formula; space group; theory; remark; result; measured
MgCdO2; I-42d; MACE-MPA-0 (machine-learned potential); -; "single-crystal elastic constant C44 50.65 GPa; Poisson's ratio (Voigt–Reuss–Hill average) 0.353; polycrystalline longitudinal sound velocity 5.341 km s⁻¹; polycrystalline transverse sound velocity 2.546 km s⁻¹; elastic-constant Debye temperature TD 350.3 K"; -
Co₃CuN; Pm3̄m, #221; SOGGA11; -; "single-crystal elastic constant C44 83.89 GPa; largest atomic spin magnetic moment 1.316 μB; Poisson's ratio (Voigt–Reuss–Hill average) 0.291; polycrystalline longitudinal sound velocity 6.500 km s⁻¹; polycrystalline transverse sound velocity 3.529 km s⁻¹; elastic-constant Debye temperature TD 533.9 K"; -
RbK2I3; P-3m1; PET-OMat-S (machine-learned potential); -; "single-crystal elastic constant C44 7.48 GPa; Poisson's ratio (Voigt–Reuss–Hill average) 0.276; polycrystalline longitudinal sound velocity 2.319 km s⁻¹; polycrystalline transverse sound velocity 1.289 km s⁻¹; elastic-constant Debye temperature TD 117.3 K"; -
O₂Si; I4₁/amd, #141; PET-OMAD-S (machine-learned potential); -; "single-crystal elastic constant C44 160.3 GPa; Poisson's ratio (Voigt–Reuss–Hill average) 0.224; polycrystalline longitudinal sound velocity 10.66 km s⁻¹; polycrystalline transverse sound velocity 6.360 km s⁻¹; elastic-constant Debye temperature TD 1022 K"; "O2Si (alpha-quartz, P3121): Debye temperature = 572 K (single crystal, 298 K, from elastic constants); O2Si (amorphous): Poisson's ratio = 0.17, longitudinal speed of sound = 5.9 km/s; O2Si (amorphous, fused quartz): transverse speed of sound = 3765 m/s (293 K)"
Ti4AuZnC2; P-6m2; DFT-PBEsol; -; "single-crystal elastic constant C44 58.68 GPa; Poisson's ratio (Voigt–Reuss–Hill average) 0.288; polycrystalline longitudinal sound velocity 5.832 km s⁻¹; polycrystalline transverse sound velocity 3.180 km s⁻¹; elastic-constant Debye temperature TD 444.2 K"; -
BeLi₂Se₄Si; I4̄, #82; PET-OMAD-S (machine-learned potential); -; "single-crystal elastic constant C44 30.46 GPa; Poisson's ratio (Voigt–Reuss–Hill average) 0.307; polycrystalline longitudinal sound velocity 4.269 km s⁻¹; polycrystalline transverse sound velocity 2.251 km s⁻¹; elastic-constant Debye temperature TD 272.9 K"; -
BaSr2As2; P-3m1; DFT-r2SCAN; -; "single-crystal elastic constant C44 26.07 GPa; max. Γ phonon freq. (computed cell) 158.1 cm⁻¹; Poisson's ratio (Voigt–Reuss–Hill average) 0.280; polycrystalline longitudinal sound velocity 3.595 km s⁻¹; polycrystalline transverse sound velocity 1.987 km s⁻¹; elastic-constant Debye temperature TD 198.7 K"; -
Sc3RhIn3Si2; P-62m; DFT-PBEsol; -; "single-crystal elastic constant C44 78.27 GPa; Poisson's ratio (Voigt–Reuss–Hill average) 0.261; polycrystalline longitudinal sound velocity 5.431 km s⁻¹; polycrystalline transverse sound velocity 3.088 km s⁻¹; elastic-constant Debye temperature TD 383.7 K"; -
GeNi₃Si₂; P4mm, #99; MACE-MPA-0 (machine-learned potential); -; "single-crystal elastic constant C44 7.77 GPa; Poisson's ratio (Voigt–Reuss–Hill average) 0.419"; -
Al₄AsInP₄; R3m, #160; PET-MAD-S 1.6+D3(BJ) (machine-learned potential); -; "single-crystal elastic constant C44 36.51 GPa; Poisson's ratio (Voigt–Reuss–Hill average) 0.269; estimated Vickers hardness (empirical correlation) 6.253 GPa; polycrystalline longitudinal sound velocity 6.372 km s⁻¹; polycrystalline transverse sound velocity 3.581 km s⁻¹; elastic-constant Debye temperature TD 425.5 K"; -
Nb₂Ru; I4/mmm, #139; PET-MAD-S 1.6 (machine-learned potential); -; "single-crystal elastic constant C44 80.57 GPa; Poisson's ratio (Voigt–Reuss–Hill average) 0.321; polycrystalline longitudinal sound velocity 5.363 km s⁻¹; polycrystalline transverse sound velocity 2.753 km s⁻¹; elastic-constant Debye temperature TD 359.6 K"; -
GeTe3; P4/mmm; SevenNet-0 (machine-learned potential); -; "single-crystal elastic constant C44 5.14 GPa; Poisson's ratio (Voigt–Reuss–Hill average) 0.353"; -
Ag₃Cl₆Sc; R3̄, #148; DFT (LDA); -; "single-crystal elastic constant C44 11.75 GPa; max. Γ phonon freq. (computed cell) 300.5 cm⁻¹; Poisson's ratio (Voigt–Reuss–Hill average) 0.394; polycrystalline longitudinal sound velocity 3.813 km s⁻¹; polycrystalline transverse sound velocity 1.593 km s⁻¹; elastic-constant Debye temperature TD 192.5 K"; -
Li₃PSe₄; P4̄3m, #215; DFT-PBEsol; -; "single-crystal elastic constant C44 2.64 GPa; Poisson's ratio (Voigt–Reuss–Hill average) 0.294; polycrystalline longitudinal sound velocity 2.451 km s⁻¹; polycrystalline transverse sound velocity 1.325 km s⁻¹; elastic-constant Debye temperature TD 141.3 K"; -
CrFe₄Pt; F4̄3m, #216; DFT-PBEsol; doubtful; "single-crystal elastic constant C44 136.2 GPa; largest atomic spin magnetic moment 2.259 μB; Poisson's ratio (Voigt–Reuss–Hill average) 0.245; polycrystalline longitudinal sound velocity 5.734 km s⁻¹; polycrystalline transverse sound velocity 3.332 km s⁻¹; elastic-constant Debye temperature TD 484.1 K"; -
NaAsTe2; R3m; PET-MAD-S 1.6+D3(BJ) (machine-learned potential); -; "single-crystal elastic constant C44 12.04 GPa; Poisson's ratio (Voigt–Reuss–Hill average) 0.309; polycrystalline longitudinal sound velocity 3.311 km s⁻¹; polycrystalline transverse sound velocity 1.740 km s⁻¹; elastic-constant Debye temperature TD 190.3 K"; -